hydroxylated monoclinic HfO2(-111), with 2.3 terminal OH and 2.3 bridging OH per nm², reaction O-H* + MoF6 → O-MoF5* + HF (with that O pulled off the surface), 1.31 nm² cell by rev-vdW-DF2//r2SCAN+rVV10 (remark: r2SCAN+rVV10 missed its lab check on barriers; a lower path may exist) → transition-state energy referenced to the reactants at infinite separation -1.36 eV
bare TiN(100) slab, reaction [C7H6O]* + Ru(tmm)(CO)3 → [C7H6O]Ru(tmm)(CO)2* + CO (Ru(tmm)(CO)3 = tricarbonyl(trimethylenemethane)ruthenium) at a full inhibitor layer of benzaldehyde (bound by benzaldehyde → benzaldehyde*; 2.2 per nm²), less one molecule per cell,, 1.78 nm² cell by r2SCAN+rVV10 (remark: not checked against measurements; from a constrained structure, not a true saddle) → transition-state energy referenced to the reactants at infinite separation 0.47 eV, activation barrier relative to the adsorbed state 1.50 eV
Ru(0001) + (2×2)-O_hcp at θ = 1/4, reaction Ru(EtCp)2 → C14H17Ru* + H* (by C-H scission, on the surface's metal atoms; Ru(EtCp)2 = bis(ethylcyclopentadienyl)ruthenium) at a full inhibitor layer of butanethiol (bound by BuSH → C4H9S* + ½ H2; 5.7 per nm²), 1.76 nm² cell by optB88-vdW//r2SCAN+rVV10 (remark: not checked against measurements; from a constrained structure, not a true saddle) → transition-state energy referenced to the reactants at infinite separation 5.44 eV, activation barrier relative to the adsorbed state 6.10 eV, change in transition-state energy due to the inhibitor (inhibited − uninhibited, most favorable site on each) 6.38 eV
bare W(110) surface, reaction Si(OH)(OtBu)3 → Si(OtBu)3* + OH* (Si(OH)(OtBu)3 = tris(tert-butoxy)(hydroxy)silane) at a full inhibitor layer of aniline (bound by aniline → C6H6N* + ½ H2; 2.7 per nm²), 1.48 nm² cell by r2SCAN+rVV10 (remark: not checked against measurements; from a constrained structure, not a true saddle) → transition-state energy referenced to the reactants at infinite separation 0.63 eV, activation barrier relative to the adsorbed state 1.76 eV, change in transition-state energy due to the inhibitor (inhibited − uninhibited, most favorable site on each) 2.60 eV
amorphous SiO2 with 4.1 OH/nm², reaction O-[C3H9Si]* + Ir(MeCp)(chd) → O-Ir(chd)* + [C3H9Si]MeCp (Ir(MeCp)(chd) = (1,3-cyclohexadiene)(methylcyclopentadienyl)iridium) at a full inhibitor layer of (dimethylamino)trimethylsilane (bound by SiMe3(NMe2) + H* → SiC3H9* + C2H7N; 2.8 per nm²), less one molecule per cell,, 1.45 nm² cell by r2SCAN+rVV10 (remark: not checked against measurements; from a constrained structure, not a true saddle; one patch of a glass that a learned potential made; the slab has a lower form) → transition-state energy referenced to the reactants at infinite separation 2.72 eV, activation barrier relative to the adsorbed state 3.43 eV
bare Cu(111), reaction C6H5S* + H2 → PhSH + H* at a full inhibitor layer of benzenethiol (bound by PhSH → C6H5S* + ½ H2; 5.4 per nm²), 1.48 nm² cell by optB88-vdW//r2SCAN+rVV10 (remark: r2SCAN+rVV10 missed its lab check on layers' densities and losses; a higher saddle may lie on the way) → transition-state energy referenced to the reactants at infinite separation 1.05 eV, largest on-path barrier, referenced to a local minimum along the path 0.67 eV